Calculated properties

alpha-lead fluoride (#62), (0 1 0) surface, thickness t = 9.6 Å by PBEsol → specific surface energy 0.33 J/m^2
dhcp palladium (#194), (0001) surface, thickness t = 15.8 Å by PBE → specific surface energy 1.33 J/m^2 [measured: Pd (fcc, Fm-3m): mean surface energy 2.1 J/m²]
CuO (cupric oxide) (#131), (1 0 1) surface, thickness t = 7.7 Å by PBE → specific surface energy 0.61 J/m^2
ordered W<sub>0.5</sub>Mo<sub>0.5</sub> (#65), (1 0 0) surface, thickness t = 7.9 Å by vdW-DF-cx (remark: doubtful: it includes the strain energy of another functional's geometry) → specific surface energy 4.29 J/m^2